compound & symmetry & system & functional & avg. NN distance rNN [Å] & avg. NN distance at the Hg site (4 neighbors) [Å] \\
\hline
Hg4ZnS2Se3 & Imm2 & using the Cd4ZnS2Se3 cell parameters & PBEsol & 2.475 & 2.598 \\